DFT results

[PBEsol] MnAl (P4/mmm), -1.5% uniaxial strain along [001]: mean transverse strain = 0.531 %
[HSE06+D3] Ga2STe (R3m), uniaxially strained by -2% along [1-100]: mean transverse strain = 0.456 %
[r²SCAN+D3(BJ)] GaIn3Se4 (P3m1), uniaxially strained by -2.4% along [11-20]: mean transverse strain = 0.617 %
[HSE06] Cd4MgS3Te2 (R3m), uniaxially strained by -1.5% along [0001]: mean transverse strain = 0.453 %
[r2SCAN] Fe2GePY (I4mm), uniaxially strained by -1.2% along [110]: mean transverse strain = 0.311 %
[r2SCAN] Au2CdGa2La (P-3m1), uniaxially strained by +1.5% along [0001]: mean transverse strain = -0.362 %
[r2SCAN] Hf2N3Zr2 (R3m), uniaxially strained by +0.8% along [0001]: mean transverse strain = -0.196 %
[r2SCAN] GaInPSb (R3m), uniaxially strained by +1.5% along [11-20]: mean transverse strain = -0.359 %
[r2SCAN] Co4Ru5 (I4/mmm), uniaxially strained by -1% along [110]: mean transverse strain = 0.309 %
[r2SCAN] KCoF3 (P4/mmm), +0.75% uniaxial strain along [001]: mean transverse strain = -0.148 %
[PBEsol] AlCo2Cu5 (R-3m), uniaxially strained by -0.75% along [0001]: mean transverse strain = 0.177 %
[r2SCAN] Mg3TiRh4 (P4/mmm), +3.6% uniaxial strain along [001]: mean transverse strain = -1.022 %
[PBEsol] Ag3Co6Ru (P3m1), uniaxially strained by +1.2% along [1-100]: mean transverse strain = -0.362 %
[HSE06+D3] HNbSSe (R3m), uniaxially strained by -1.5% along [11-20]: mean transverse strain = 0.299 %
[HSE06] PtS7Sn3Te (R3m), uniaxially strained by +3% along [0001]: mean transverse strain = -0.705 %
[HSE06] InGa2Al3As6 (P3m1), +1.6% uniaxial strain along [11-20]: mean transverse strain = -0.152 %
[r2SCAN] Ag3In (I4/mmm), +1.6% uniaxial strain along [001]: mean transverse strain = -0.695 %
[HSE06] sodium indate (R-3m), uniaxially strained by -0.8% along [1-100]: mean transverse strain = 0.190 %
[r²SCAN+D3(BJ)] As4Te3 (R-3m), uniaxially strained by +1.5% along [0001]: mean transverse strain = -0.268 %
[r2SCAN] Sb3Sn (R-3m), uniaxially strained by -1% along [11-20]: mean transverse strain = 0.399 %
[r2SCAN] Al2C4Ti3W3 (P3m1), uniaxially strained by +0.8% along [0001]: mean transverse strain = -0.195 %
[PBEsol] DyPtSb (I-4m2), uniaxially strained by +1% along [001]: mean transverse strain = -0.306 %
[r2SCAN] AlFe3Ti2 (P4/mmm), uniaxially strained by +3% along [001]: mean transverse strain = -0.636 %
[PBEsol] PbSeSnTe (P4mm), uniaxially strained by -1.5% along [001]: mean transverse strain = 0.082 %